First-principles data

Compound, Space group, System, Method, Remark, Result
Mg3Al2Si3O12 garnet, -, "Al on the Si site, in the growth environment that most promotes this defect", r2SCAN with HSE06 band edges, further charges may be stable, formation energy (EF = Eg/2) 0.04 eV
orthorhombic InAsSe, Pnma, -, HSE06, -, calculated 1L band gap 1.86 eV
hexagonal NiPtZn3Sn2, P6_3/mmc, Y at infinite dilution, r²SCAN, it replaces Sn, enthalpy of solution at saturation 1.08 eV; relaxation volume ΔV_rel 6.3 Å³ per solute atom
La2PBr2, P-3m1, -, r2SCAN+rVV10, -, single-layer strain on separation from the parent crystal 0.0 %; interlayer spacing in the crystal 10.04 Å; shortest interlayer contact 3.90 Å
cubic CdZn3Te4, P-43m, Nd incorporated on the Cd sublattice, r2SCAN+rVV10 with HSE06 band edges, -, number of unpaired non-4f electrons (q = +1) 0.00; number of unpaired non-4f electrons (q = 0) 1; number of unpaired non-4f electrons (q = -1) 0.00
orthorhombic GdAl, Cmcm, "(001) facet, a half-occupied layer of Al termination above Gd2Al", r²SCAN, -, sphere-integrated magnetisation of the outermost gadolinium atoms 7.32 Bohr magnetons
MgFeCrO4, Imma, "(110) surface, ending in half a plane of Mg over 2 O, from the bulk band edges", HSE06, -, conduction band minimum below the vacuum level 3.02 eV
Zn3BeTe4, I-42m, Zn on Te's site, HSE06, -, double donor level (2+/1+) above Ev 0.78 eV; double donor level (2+/1+) below Ec 2.00 eV; donor level (1+/0) above Ev 1.04 eV; donor level (1+/0) below Ec 1.74 eV; acceptor level (0/1-) above Ev 1.60 eV; acceptor level (0/1-) below Ec 1.18 eV